Computed values

| formula | system | method | remark | result |
|---|---|---|---|---|
| AlSb (F-43m) at 6.25% Cd occupancy of the Al site (1.1×10²¹ Cd atoms per cm³) | regular array of uncharged dopant atoms, r2SCAN+rVV10-optimized cell of the undoped host, spin-orbit effects omitted | HSE06 on r²SCAN geometries | not checked against measurements | Ω_cell × rms hole–dopant matrix element M_kk′ for k and k′ 0.72 Å⁻¹ apart at 0.22 eV from the band edge 120 eV Å³ |
| BAs (F-43m) at 3.12% Zn occupancy of the B site (1.1×10²¹ Zn atoms per cm³) | neutral dopants in a periodic supercell, undoped r2SCAN lattice parameters, without SOC | TASK on r²SCAN geometries | not checked against measurements | Ω_cell × rms hole–dopant matrix element M_kk′ for k and k′ 0.66 Å⁻¹ apart at 0.48 eV from the band edge 120 eV Å³ |
| InAs (F-43m) with Sn replacing 3.12% of the As atoms (5.6×10²⁰ cm⁻³) | regular array of uncharged dopant atoms, r2SCAN+rVV10-optimized cell of the undoped host, spin-orbit effects omitted | LAK on r²SCAN geometries | not checked against measurements | Ω_cell × rms hole–dopant matrix element M_kk′ for k and k′ 0.52 Å⁻¹ apart at 0.24 eV from the band edge 180 eV Å³ |
| 3C-SiC (space group F-43m) with 1.56% of the C atoms replaced by Tl (7.6×10²⁰ cm⁻³) | neutral dopants in a periodic supercell, undoped r2SCAN lattice parameters, without SOC | LAK on r²SCAN geometries | not checked against measurements | Ω_cell × rms hole–dopant matrix element M_kk′ for k and k′ 0.62 Å⁻¹ apart at 0.14 eV from the band edge 24 eV Å³ |